At the LDA level, Be4TeO3 (P-43m) (remark: doubtful: it includes the strain energy of another functional's geometry) shows an energy of mixing from BeTe and BeO in the F-43m structure of 698.8 meV/atom.